{"compound": "polar o-phase (Pca21) HfO2 (001) film with 6 layers of metal ions and vacuum on both sides", "system": "polar axis along c, under +3% biaxial strain, 1 OH⁻ adsorbed on the positive surface and 1 H⁺ on the negative surface per 28 Å² cell", "method": "r²SCAN+rVV10", "remark": "not checked against measurements; sensitive to the arrangement of H; the k-mesh can miss a band edge", "surface ionization energy at the positive end of the polarization [eV]": 6.83, "ionization energy (IE) at the face with negative polarization charge [eV]": 6.29, "χ (P⁺ surface) [eV]": 2.83, "electron affinity (negative polarization face) [eV]": 2.29, "computed band-gap energy (counting any surface states) [eV]": 4.00}
{"compound": "T-phase (P42/nmc) ZrO2 (110) film with 6 layers of metal ions and vacuum on both sides", "system": "Miller indices referred to a 3.6 × 3.6 × 5.2 Å cell, under -1.5% biaxial strain, clean surfaces", "method": "HSE06 on r²SCAN+rVV10 geometries", "remark": "not checked against measurements; it may have no barrier to the lower form; only metastable; the k-mesh can miss a band edge", "ionization energy averaged over both surfaces [eV]": 8.36, "electron affinity χ (two-surface average) [eV]": 3.49, "computed band-gap energy (counting any surface states) [eV]": 4.88}
{"compound": "freestanding Hf0.5Zr0.5O2 membrane with (-111) faces and 3 cation layers, derived from the monoclinic P21/c polymorph", "system": "alternating Hf/Zr layers, coverage of 4 H2O per 44 Å² surface cell on each side", "method": "r²SCAN+rVV10", "remark": "the same calculation in HSE06 missed its lab check; some molecules are loosely bound and turn easily; sensitive to the arrangement of H; the k-mesh can miss a band edge", "ionization energy from the bulk VBM averaged over both surfaces [eV]": 5.56}